Calculated properties

1. a-SiO2 surface at a coverage of 4.1 OH/nm², band of the Si-O stretch of O bonded to Hf and Si (mixed with the bend of OH bonded to Hf and Si; the higher in wavenumber of 2 such; one mode per cell) at the reacting site after the step O-H* + O-Hf(OH)3* → (O)2Hf(OH)2* + H2O (earlier: HfCl4 binds at O-H and loses Cl as HCl, then H2O replaces the grafted group's Cl with OH, releasing HCl (three times)), cell area 1.5 nm²: r2SCAN+rVV10 (remark: one small patch, and a learned potential made the glass; the product may have lower forms) mean length of the stretching bonds 1.603 Å, Cartesian force constant between the bond's two atoms (along the bond) 27.7 eV/Å², share of the named motion in the band 40 %